At the LAK on r²SCAN geometries level, an H atom (neighbours In at 1.81 Å (which has 4 O), In at 2.08 Å (4 O); nearest O at 2.61 and 2.72 Å) at an O vacancy holding one H (charge +1; as H on metal; the missing O was bonded to 2 In and 1 Zn; nearest metals In at 1.9 Å, In at 2.0 Å, In at 3.2 Å, Zn at 3.4 Å and In at 3.4 Å) in InGaZnO4 in a low-density amorphous state at 5.53 g/cm³ (remark: such values missed their lab check, which had only other elements; a learned potential made the glass; includes a lasting rearrangement of the glass) shows a C_Q (e²qQ/h) of ²H of 0.063 MHz and a η (EFG) of 0.18. At the B3LYP-D4/C-PCM with no outer waters level, the [Hf(H3SiO4)(OH)4(H2O)]⁻ anion in water (octahedral, singlet, ligand bound by 1 O, protonated at O ×3; ligand, in any protonation state: silicate) shows an O-H bond distance (most positive H) of 0.971 angstrom, a zero-point vibrational energy of 314.9 kJ mol⁻¹ and a CN(Hf) of 6. According to CCSD(T)//ωB97X-D3(BJ), gas-phase GaH3(PH3) fragmenting into GaH2(PH3) and atomic hydrogen (remark: not checked against measurements) has a dissociation energy at 0 K of 3.45 eV. At the LAK on r²SCAN geometries level, F-substituted SnO2 (P42/mnm, O-site dopant fraction x = 2.08%, N_F = 1.1×10²¹ cm⁻³) (without spin-orbit coupling, periodic arrangement of neutral dopant atoms, undoped bulk r2SCAN cell dimensions) (remark: not checked against measurements) shows a root-mean-square matrix element for electron scattering by dopants, multiplied by the cell volume, at wavevector transfer 0.65 Å⁻¹ and 1.50 eV from the band edge of 43 eV Å³. At the transition-state theory on rev-vdW-DF2//r²SCAN+rVV10 level, the reaction [C2H3O2]* + MoOF4 → F* + [C2H3O2]MoOF3* at a full inhibitor layer of acetic acid (bound by AcOH → C2H3O2* + ½ H2; 5.6 per nm²) on clean TiN(100) (10 Pa gas pressure, 1.78 nm² cell) (remark: not checked against measurements; each molecule is taken to wait as the bound ion; its electronic state is in doubt; the adsorbed precursor is ionized, so this holds only at about one per cell; with estimated vibrations) shows an Arrhenius activation energy at 400 °C, relative to the adsorbed state of 0.72 eV, a log10(k/s⁻¹) from the adsorbed state at 400 °C of 5.4 and a log10(r_fwd / s⁻¹) per site at 400 °C, reverse reaction neglected of 0.5. According to r²SCAN+rVV10 on rescaled rev-vdW-DF2 geometries, In substituting for one Ir atom at a depth of 3.5 Å in Si-terminated IrSi(011) (crystal axes b, a, c in order of increasing length) (remark: the same calculation in rev-vdW-DF2 missed its lab check on pure metals; a whole plane shifted sideways, so it may depend on the slab's size) has a substitutional incorporation energy (In source: gaseous InH3 minus 3/2 H2, Ir sink: crystalline Ir) of -0.34 eV. According to r2SCAN, an N dangling bond (backed by two Si) with O in place of the N near the interface of Si4O5N2 on Si(001) (3.7 Å into the amorphous Si4O5N2 from interface 2) (remark: one site in one model; not checked against measurements) has a passivation reaction energy (negative if exothermic) exchanging atoms with O2 molecules and N2 molecules (Fermi level at mid-gap of Si) of -4.48 eV. According to r²SCAN+rVV10, the band of the symmetric N-H stretch of weakly hydrogen-bonded NH2 bonded to Si (2 modes per cell) at the reacting site before the step N-H* + SiMe2(NMe2)2 → N-SiMe2(NMe2)* + HNMe2 on β-Si3N4(0001) surface terminated with 6.0 NH2 and 6.0 NH per nm² (A_cell = 1.5 nm²) (remark: not checked against measurements) has an IR intensity per cell with the field normal to the surface of 0.0 km/mol. At the LC-ωPBE-D3(BJ)/SMD//B3LYP-D4 level, the Si-O bond-breaking step in wet etching of Zr silicate by aqueous H3PO4 (cluster model Si(OH)3-OZr(OH)3) (3 additional explicit H₂O, etchant at 1 mol L⁻¹, associative reaction path) (remark: this method missed its lab check; the metal has fewer neighbors than in many solids, so may react far more easily than its film; the metal may hold too few waters; forms with a further bridge, which can be much lower, were left out) shows an overall free-energy barrier ΔG‡ (25 °C, largest climb from the reactants or any earlier minimum) of 69.5 kJ mol⁻¹ and a log10(k_Eyring/s⁻¹) per bond at 25 °C with 1 mol/L etchant of 0.6. At the r²SCAN+rVV10 level, Cu on Rh(110) in pseudomorphic registry (remark: this method missed its lab check on wetting; the slab's magnetism may be an artefact) shows a per-atom energy of deposited monolayer 1 relative to the unstrained bulk metal (negative if the film wets the substrate) of -0.34 eV, a per-atom energy of added monolayer 2 with the unstrained bulk metal as zero of -0.03 eV, a per-atom energy of added monolayer 3 with the unstrained bulk metal as zero of 0.07 eV, a γ(1 ML/substrate) − γ(bare substrate), with μ_metal = E_bulk of -0.54 J m-2, a per-atom atomization energy of the first adsorbed monolayer, to free atoms and the bare substrate of 4.48 eV and an energy of the substrate-capped first monolayer relative to the uncapped overlayer, per film atom of 0.53 eV. At the r2SCAN level, a Ga atom (bonded to 6 O; to 5 O without the defect; 3.67 Å from the defect) at an O vacancy holding one H (charge -1; as H on metal; the missing O was bonded to 3 Ga; nearest metals Ga at 1.4 Å, Zn at 2.0 Å, Ga at 2.3 Å, Zn at 3.0 Å and Ga at 3.2 Å) in amorphous oxide with a metal composition of In:Ga:Zn = 1:2:1 (remark: such values missed their lab check; a learned potential made the glass; metals trap two of the electrons, and in HSE06 such forms are almost never as stable as charge +1) shows a ⁷¹Ga NMR quadrupolar coupling parameter C_Q of 16.1 MHz and a η (EFG) of 0.46. According to r2SCAN, an O atom (neighbours Zn at 2.02 Å (which has 4 O), Zn at 2.04 Å (4 O), Zn at 2.05 Å (4 O), In at 2.20 Å (5 O); 2.07 Å from the defect) at an O vacancy (charge +2; the missing O was bonded to 1 In and 3 Zn; nearest metals Zn at 1.9 Å, In at 2.6 Å, Zn at 2.7 Å, Zn at 2.7 Å and Zn at 3.1 Å) in indium zinc oxide (amorphous, 1 In per 3 Zn) (remark: not checked against measurements; a learned potential made the glass; without the cell's charged background, about 0.2 eV higher per unit of positive charge; with the core hole its sign may differ) has an initial-state O 1s core-level binding energy shift relative to the O average in the defect-free film of 0.76 eV and an initial-state oxygen 1s core-electron binding energy minus that of the same atom without the defect of 1.26 eV. According to RPBE on rescaled r²SCAN geometries, O bound to a monovacancy in platinum (Fm-3m, cubic) (O adjacent to 3 Pt) (remark: not checked against measurements; run without spin, though r2SCAN would give the crystal moments) has a binding energy E_b between the vacancy and the O interstitial (zero-point vibrations omitted, positive if binding is favourable) of 0.97 eV and an O–vacancy binding energy (relative to interstitial O, positive for attraction, with r2SCAN ZPE correction) of 0.98 eV. At the rev-vdW-DF2 level, the reaction CO2* → CO* + O* on Si-terminated tetragonal MoSi2(112) precovered with 7.3 O per nm² (1.24 nm² cell) (remark: this method missed its lab check on clean surfaces' barriers; the surface itself rearranges; the layer rearranges into a lower form than its reference; the layer has a lower arrangement that the search missed; counts from the reactant's rearranged layer; the top may be too high, as its layer is in a higher form than the reactant's; may include a further rebuilding of the surface; only an estimate, as no saddle converged) shows an energy barrier for the surface reaction from the adsorbed initial state of 1.05 eV and a transition-state energy relative to the separately adsorbed products of 1.81 eV. At the RPBE + a Boltzmann size-effect model level, delta-Al3Ni2 (single-crystalline, specularity parameter p = 0, average over crystal orientations) (remark: not checked against measurements; its bulk resistivity comes from a calculation that missed its lab check) shows a resistivity at 295 K for a film thickness of 5 nm of 19.0 uOhm cm, a resistivity at 295 K for a film thickness of 10 nm of 13.0 uOhm cm, a resistivity at 295 K for a film thickness of 20 nm of 9.55 uOhm cm and a resistivity at 295 K for a film thickness of 50 nm of 7.31 uOhm cm. According to transition-state theory on optB88-vdW//r²SCAN+rVV10, acetic acid adsorbed on bare C54-phase TiSi2(001) (10 Pa gas pressure, 1.57 nm² cell) (remark: not checked against measurements; includes a rearrangement of the surface; the slab has a lower form) has a log10 θ_mol,eq (fractional, non-reactive) at 250 °C of 0.0. According to ωB97M-V//ωB97X-D3(BJ), gaseous AlMe(NMe2)2 (name: bis(dimethylamido)(methyl)aluminium) has a ΔE_relax (cation, neutral geometry → cation geometry) of -0.30 eV. At the optB88-vdW//r²SCAN+rVV10 level, the reaction O-H* + MoCl5 → O-MoCl4* + HCl on amorphous Ta2O5 with 4.7 OH per nm² (1.27 nm² cell) (remark: r2SCAN+rVV10 missed its lab check on barriers; a higher saddle may lie on the way; one patch of a glass that a learned potential made; other bonds change too; the slab has a lower form) shows a TS energy relative to separated reactants of -2.11 eV. At the rev-vdW-DF2//r²SCAN+rVV10 level, the reaction N-H* + Ge2H6 → N-GeH2(GeH3)* + H2 on amorphous Si2N2O with 1.7 NH2, 3.4 OH and 3.4 NH per nm² (1.18 nm² cell) (remark: not checked against measurements; its edge-sharing tetrahedra may be unusually reactive; one patch of a glass that a learned potential made; the slab has a lower form) shows an energy of the adsorbed products relative to the separated reactants of 0.00 eV and an energy of the separated products relative to the separated reactants of -0.03 eV. According to RPBE//r²SCAN+rVV10, the removal of one surface atom as GeH4(g) on initially clean Ge(100)-p(2×2) with buckled dimers after adsorption of 9.4 H atoms per nm² (A = 1.28 nm² per surface cell) (remark: not checked against measurements; a rebuilt layer, which a real surface needn't reach; an upper bound) has a lowest-energy removal cost among the sites examined, any ligands taken off the surface of 2.37 eV. According to B2GP-PLYP-D3(BJ)//ωB97X-D3(BJ), the gas-phase dissociative ionization e⁻ + Mg(OMe) → Mg⁺ + OCH3 + 2 e⁻ (remark: not checked against measurements) has a minimum energy thermochemically required for the reaction at 0 K of 10.09 eV. According to r²SCAN+rVV10, the band of the rock of CH3 bonded to Si (mixed with the motion of the slab's own bonds; antisymmetric Si-C stretch of CH3 bonded to Si; the 3rd highest in wavenumber of 3 such; one mode per cell) at the reacting site after the step O-H* + O-SiMe2(NMe2)* → (O)2SiMe2* + HNMe2 (earlier: SiMe2(NMe2)2 binds at O-H and loses NMe2 as HNMe2) on amorphous SiO2 with 4.1 OH per nm² (1.5 nm² cell) (remark: such values missed their lab check in r2SCAN+rVV10; one small patch, and a learned potential made the glass; the product may have lower forms; less sure, as it couples to atoms that were held) has a ν̃_harm of 691 cm^-1 and a ν̃_harm with H replaced by ²H of 553 cm^-1. According to rev-vdW-DF2, acac-covered RhAl(110) with Al/Rh termination (1.77 nm² cell, acac: acetylacetonate) (remark: not checked against measurements; the surface itself rearranges; at best metastable in rev-vdW-DF2) has a ΔE_f per adsorbate at θ = 5.1 nm⁻² (ref. CH4(g), H2O(g), H2(g)) of 4.94 eV. At the rev-vdW-DF2 level, the band of the Si-Ge stretch of GeH3 bonded to Si (mixed with the motion of the slab's own bonds; 2 modes per cell) at the reacting site after the step Ge2H6(g) → GeH3* + GeH3* (at the two atoms of one dimer (bare Si and bare Si)) on 2×1 Si0.25Ge0.75(001) with an adlayer of hydrogen everywhere but the reacting site (A_cell = 2.5 nm²) (remark: the product may have lower forms) shows an average length of the stretching bonds of 2.388 angstrom. According to r²SCAN+rVV10, the reaction OH(surface) + 1/2 F2(g) → F(surface) + 1/2 O2(g) + 1/2 H2(g) on F-substituted hydroxylated α-Al2O3(0001), initially 15.3 bridging OH per nm², with 15.3 per nm² of them replaced by F (A = 1.37 nm² per surface cell) (remark: not checked against measurements) has a mean reaction energy between zero coverage and this coverage of -0.80 eV. According to r²SCAN + transition-state theory, hydrogen interstitial defect in a-In-Ga-O, In/Ga = 2/1 (model 2 (180 atoms/cell)) (remark: a learned potential made the glass; the activation energy is too high, to judge by measurements) has an Arrhenius E_a of defect diffusivity D, charge +1, 100–400 °C of 1.12 eV and a base-10 logarithm of the diffusivity prefactor D_0 in cm²/s in the +1 charge state, 100–400 °C of -1.8. According to HSE06 + Boltzmann transport with a constant mean free path, AlLa3 (Pm-3m, cubic) (structure optimized with r2SCAN) (remark: the same calculation in r2SCAN missed its lab check; the lattice has imaginary phonons at 295 K in one or more functionals) has a Hall carrier concentration n_H at 295 K (from the magnitude of the mean R_H) of 20.9 ×10²² cm⁻³ and a Hall mobility μ_H at 295 K per nanometer of mean free path of 0.255 cm²/Vs. At the DD-RSH-CAM level, a substitutional Al impurity at the W site in 2H-tungsten disulphide (remark: this method missed its lab check) shows a lowest value of q among the stable charge states of -2 e. According to HSE06 at r²SCAN's lattice, a H interstitial in zinc-blende aluminium arsenide (F-43m, cubic) (q = +1, point group Cs, approximately C_3v) has a H–As bond length at the defect (64-site supercell, single k-point) of 1.543 angstrom. At the r²SCAN+rVV10 level, substitutional S at the Mo site in a freestanding 2H-MoS2 monolayer under a tensile biaxial strain of 4% shows a q at E_F = E_VBM + E_g/2 of 0.00 e. According to LDA on r²SCAN+rVV10 geometries, a wurtzite-phase Al0.67Sc0.33N (0001) layer between two grounded Ir-terminated IrAl (001) contacts (8-cation-layer monodomain film, minority cations ordered in zigzag chains, sharp interfaces, CsCl-structure IrAl electrodes strained to the film lattice) (remark: not checked against measurements; the electrode is strained by up to 5.7%) has an E_z in the film (+z along the out-of-plane polarization) of -2.3 MV/cm. At the rev-vdW-DF2 on r²SCAN+rVV10 geometries level, Pt single atom + V_Se(top) in free-standing 1T-PtSe2 monolayer (remark: the same calculation in r2SCAN+rVV10 missed its lab check) shows a depth of the deepest binding site below the free-atom energy (positive if bound) of 5.79 eV, a relative energy of the permeation transition state (reference: isolated atom) of -2.95 eV, a ΔE at the most stable site, relative to an adatom on the defect-free sheet of -2.28 eV and an energy of the penetration transition state referenced to the adatom on the pristine sheet of 0.56 eV.